Calculated properties

crystal & space group & experiment & theory & remark & enthalpy of formation [eV per atom] \\
\hline
Al3PAs2 & #156 & - & PET-OMat-S (machine-learned potential) & - & -0.5 \\
HfMoN2 (hafnium molybdenum nitride) & #187 & - & PBE & - & -0.9 \\
orthorhombic-I hafnium(IV) oxide & - & HfO2 (monoclinic, P21/c): formation enthalpy = -1144.7 kJ/mol (298 K) & SCAN & doubtful: it includes the strain energy of another functional's geometry & -3.9 \\
Pb4SnSe5 & R-3m & - & PBE & - & -0.5 \\